Computed values

Task: estimate the transition-state theory on r²SCAN+rVV10 (no better than guessing on published processes) result for the initial uptake of tetrakis(tert-butoxo)hafnium after the inhibitor acetylacetone (enol) (100 Pa; a layer with a one-molecule gap in each cell wherever it stays) on adsorbate-free W(110) against non-crystalline Si3N4 with 4.3 NH2 and 4.3 NH per square nanometre (precursor pressure of 10 Pa) (remark: this method missed its lab check on sticking probabilities; first steps on ideal surfaces, not a film's selectivity; one patch of a glass that a learned potential made; the slab has a lower form; this approach missed its lab check on selectivity; uptake on W(110) is rough).
Answer: log10(R_W(110)/R_Si3N4) for uptake at 150 °C -4.0, log10(R_W(110)/R_Si3N4) for uptake at 250 °C -4.1 and log10(R_W(110)/R_Si3N4) for uptake at 350 °C -3.5